DFT results

| Crystal | System | Method | Remark | Result |
|---|---|---|---|---|
| Ga diffusion along the coincidence interface of Cu(111) with N-terminated WC-type TaN(0001) | matched at 4:3 surface cells, rotated by 30°, TaN strained by -0.6% and -0.6% | DFT-PBEsol | the same calculation in r2SCAN missed its lab check; an idealized interface | energy change on segregation from the lowest-energy site in bulk Cu (negative if energetically favourable) -0.05 eV |
| Ni at the Σ19 (331)[1$\bar{1}$0] symmetric tilt grain boundary in fcc Cu | 0.9 at/nm² of solute | RPBE | the same calculation in r2SCAN missed its lab check; the solute's site lies off the boundary plane | segregation energy at the most stable site, relative to the most stable site in bulk Cu (negative = bound) -0.04 eV |
| diffusion of Sn along the Cu(111)–Ru(0001) coincidence boundary | 13:12 interface supercell, azimuthal rotation 16.1°, misfit strain of -2.7% and -2.7% taken up by Ru | RPBE | the same calculation in r2SCAN missed its lab check; an idealized interface | energy change on segregation from the lowest-energy site in bulk Cu (negative if energetically favourable) -0.50 eV |
| C diffusion along the coincidence interface of Cu(111) with C-terminated 3C-SiC(-1-1-1) | 13:9 surface unit cells, twist angle 13.9°, in-plane strain in SiC of -1.4% and -1.4% | DFT-r2SCAN | this method missed its lab check; an idealized interface | energy change on segregation from the lowest-energy site in bulk Cu (negative if energetically favourable) -0.31 eV |
| Pt diffusion along the coincidence interface of Cu(111) with bcc Ta(110) | 14:10 interface supercell, azimuthal rotation 10.2°, misfit strain of 3.1% and -2.7% taken up by Ta | DFT-r2SCAN | this method missed its lab check; an idealized interface | energy change on segregation from the lowest-energy site in bulk Cu (negative if energetically favourable) -0.73 eV |